| formula | symmetry | case | method | remark | effective mass of electrons [m0] |
|---|---|---|---|---|---|
| Ruddlesden–Popper Sr3Ti2O7 | I4/mmm | -2% biaxial strain in the (001) plane | AM05 | - | 0.55 |
| AgTaO3 | R-3c | +4.5% uniaxial strain along [1-100] | LDA | doubtful | 0.44 |